Q: What does PET-OMat-S (machine-learned potential) give for Cu4ScTi (P4/mmm, #123)?
A: The atomic volume is 14.3 Å³/atom.

Task: estimate the SCAN+rVV10 result for Al8Pb (I4/mmm, #139).
Answer: atomic volume 17.8 Å³/atom

Q: What does HSE06 give for Ti2Ni2SiGe (P21/m) (at 8 GPa)?
A: The atomic volume is 12.7 Å³/atom.

Task: estimate the BEEF-vdW result for MoSTe (P3m1, #156).
Answer: atomic volume 22.8 Å³/atom

Task: estimate the MACE-MPA-0 (machine-learned potential) result for CdLa2O2PdSb2 (P-4m2, #115).
Answer: atomic volume 21.7 Å³/atom

Q: What does LDA give for C2OsU2 (I4/mmm, #139)?
A: The atomic volume is 14.2 Å³/atom.

Task: estimate the LDA result for AgGa2Mg6 (P-62m, #189).
Answer: atomic volume 19.3 Å³/atom

Q: What does HSE06 give for CsYbBr3 (Pm-3m) (remark: doubtful: two programs disagree under PBEsol)?
A: The atomic volume is 36.9 Å³/atom.